{"formula": "Cs3RbTe2Cl8Br4", "sg": "P-4m2", "xc": "PET-MAD-S 1.6 (machine-learned potential)", "polycrystalline transverse sound velocity [km s⁻¹]": 1.385, "Debye temperature from elastic constants [K]": 141.9}
{"formula": "Ca₂Ni₆GeC", "sg": "#166", "case": "Co substituting for Ni (Co_Ni), 1 in every 24 substituted", "xc": "DFT-LDA", "average DOS within approximately ±0.4 eV of the Fermi level [states/eV per atom]": 0.548}
{"formula": "trinickel silicide", "sg": "#221", "case": "Sb substituting for Si (Sb_Si), 1 in every 8 substituted", "xc": "r2SCAN+rVV10", "remark": "doubtful: it includes the strain energy of another functional's geometry", "ΔE_sub [eV]": 1.60}
{"formula": "CdInSbS(112̄0)", "sg": "#160", "case": "6.6 Å thick", "xc": "HSEsol", "remark": "doubtful: it includes the strain energy of another functional's geometry", "surface energy σ [J/m^2]": 0.40}
{"formula": "Pt₆Ni₅Al(100)", "sg": "#12", "case": "19.4 Å thick", "xc": "GGA-PBEsol", "total magnetic moment per atom [Bohr magnetons per atom]": 0.36}
{"formula": "cubic rhenium(VI) oxide", "sg": "#221", "xc": "r²SCAN", "average DOS within approximately ±0.4 eV of the Fermi level [states/eV per atom]": 0.234}
{"formula": "In₂Ga₂Al₂P₃Sb₂As", "sg": "#1", "xc": "r²SCAN", "density ρ [g/cm³]": 4.578, "average nearest-neighbour interatomic distance [angstrom]": 2.481, "lattice parameter a [angstrom]": 7.135, "b-axis length [angstrom]": 7.145, "c [angstrom]": 7.985, "average distance between In and its 4 nearest neighbours [angstrom]": 2.641}
{"formula": "LaRhAsO(100)", "sg": "#129", "case": "4.1 Å thick", "xc": "DFT-LDA", "remark": "doubtful: it includes the strain energy of another functional's geometry", "surface energy σ [J/m^2]": 1.20}
{"formula": "N₂SI₂", "sg": "#14", "case": "two-dimensional structure, number of layers: 1", "xc": "HSE06+D3(BJ)", "theoretical Eg (direct) [eV]": 2.743}
{"formula": "BaSrHfNbO₆", "sg": "#216", "case": "N substituting for O (N_O), 1 in every 24 substituted", "xc": "HSE", "average DOS within approximately ±0.4 eV of the Fermi level [states/eV per atom]": 0.180}
{"formula": "La₂YRh₄Sb₃", "sg": "#115", "xc": "SG4", "average DOS within approximately ±0.4 eV of the Fermi level [states/eV per atom]": 0.739}
{"formula": "Au₃Ag₅", "sg": "#119", "xc": "r²SCAN", "average DOS within approximately ±0.2 eV of the Fermi level [states/eV per atom]": 0.229}
{"formula": "Mn₂GaGe(100)", "sg": "#107", "case": "4.1 Å thick", "xc": "GGA-PBEsol", "remark": "doubtful", "total magnetic moment per atom [Bohr magnetons per atom]": 1.27}
{"formula": "Ba2SrZn2Ga2", "sg": "R-3m", "case": "(11-20) surface, 11.2 Å film", "xc": "optB88-vdW", "work function [eV]": 2.92}
{"formula": "Y₈As₃Te₄S", "sg": "#166", "case": "neutral Te vacancy (V_Te) (site 1 of 2), 32-atom cell, chemical potentials of the pure elements", "xc": "GGA-PBEsol", "defect formation enthalpy ΔHf [eV]": 3.65}
{"formula": "Hf2Mn3Ga", "sg": "R-3m", "case": "Zr substituting for Hf, 1 in 8", "xc": "SOGGA", "ΔE_sub [eV]": 0.09}